Calculated properties

The (11-20) surface of ZrCrAlC [P-6m2] (4.6 Å film) was studied in MACE-MPA-0 (machine-learned potential), where its surface energy σ equals 1.95 J/m2.

Within HSE06 hybrid DFT, a Sc atom occupying a Ru lattice site in CsCl-type RuAl (1-in-16 replacement) is found to have a substitutional energy of -0.01 eV.

Within r2SCAN meta-GGA, Bi substituting for Te (site 2 of 3) in Ge7SSe3Te3 [Cm] (1 in 12) is found to have a cell parameter a of 7.825 Å, a lattice constant b of 3.995 Å, a lattice parameter c of 23.07 Å, an average bond length at the dopant site (6 nearest neighbors) of 3.001 Å and a ΔV/V (per-atom volumes) of 0.454 %.

The (10-10) surface of Eu2PBr [R-3m] (6.1 Å film) was studied in PET-OMat-S (machine-learned potential), where its surface energy σ equals 0.64 J/m2.

Within r2SCAN meta-GGA, a film, in (100) orientation, of Ru-Co-Al compound Ru<sub>3</sub>CoAl<sub>4</sub> (~8 Å thick ({110} of the parent cubic lattice), outermost Al replaced by Ni) is found to have a density of states within about 0.2 eV of the Fermi energy of 0.818 states/eV per atom, a spin polarization near the Fermi level of -39.13 % and a largest single-site spin moment (m<sub>max</sub>) of 2.019 μB.

The (110) surface of LuCrO4 [I41/amd] (4.9 Å film) was studied in HSE06 hybrid DFT, where its total magnetic moment per atom equals 0.17 μB/atom.

A neutral Zn vacancy defect (next to 4 S) in Cd<sub>3</sub>ZnS<sub>3</sub>Te [P1] (32-atom supercell) was studied in HSE06 hybrid DFT, where its calculated width of the largest electronic gap close to E<sub>F</sub> equals 1.735 eV and its calculated gap between the highest occupied and lowest unoccupied levels equals 0.000 eV.

the Sr-Cu-Zn compound SrCuZn<sub>3</sub> [Cmcm] was studied in GGA-PBEsol, where its calculated energy gap equals 0.00 eV.

Sr4Cu2Al3 [C2/m] was studied in PET-OMat-S (machine-learned potential) (remark: without LO-TO splitting), where its top zone-centre optical mode equals 288 cm^-1.

Within WC, the Ca-Cu compound Ca<sub>3</sub>Cu<sub>4</sub> [R-3] is found to have a density of states within about 0.4 eV of the Fermi energy of 0.469 states/eV per atom.

Au substituting for Co in Rb2AgCoCl6 [Fm-3m] (1 in 4) was studied in HSE06 hybrid DFT (remark: doubtful), where its calculated width of the largest electronic gap close to E<sub>F</sub> equals 0.975 eV and its total spin moment per cell equals 4 μB.

Within HSE06 hybrid DFT, Ba2NbN3 [C2/c] is found to have a calculated E<sub>g</sub>^dir of 2.969 eV.

Hf<sub>6</sub>Ni<sub>2</sub>CO [C2/m] was studied in r2SCAN meta-GGA, where its density of states within about 0.4 eV of the Fermi energy equals 0.491 states/eV per atom and its alloy formation enthalpy from the Cmcm parent compounds Hf<sub>3</sub>NiC and Hf<sub>3</sub>NiO equals -26.26 meV atom⁻¹.

Within HSE06 hybrid DFT, the (11-20) facet of cesium potassium mercury antimonide Cs<sub>2</sub>K<sub>2</sub>HgSb<sub>2</sub> [R-3m] (9.1 Å thick layer) is found to have a calculated energy gap of 0.93 eV.

Within r2SCAN+rVV10, a Sc atom occupying a Bi lattice site in Bi<sub>2</sub>Ge<sub>3</sub>O<sub>9</sub> [P6<sub>3</sub>/m] (1-in-4 replacement) is found to have a calculated width of the largest electronic gap close to E<sub>F</sub> of 3.679 eV and a calculated gap between the highest occupied and lowest unoccupied levels of 3.679 eV.

The (001) facet of Nb-Sn compound Nb<sub>2</sub>Sn [I4/mmm] (18.1 Å thick layer) was studied in r2SCAN+SOC, where its density of states within about 0.2 eV of the Fermi energy equals 0.800 states/eV per atom.